First-principles data

According to PBEsol, NiCoHfSi2 (I-4m2) (applied [001]–[110] shear of +3.6%) has a calculated bandgap of 0.00 eV.